reaction RuCp(CO)* → Ru(CO)* + (Cp)* on Ru(10-11) | rev-vdW-DF2 (remark: DFT didn't follow the whole path) | ruthenium-carbon distance in the activated complex (bond being broken) 3.28 angstrom | imaginary frequency of the transition state (magnitude, rigid slab) 43 cm⁻¹ | transition-state net Bader charge of the adsorbate -0.82 e | zero-point energy correction to the forward activation energy -0.11 eV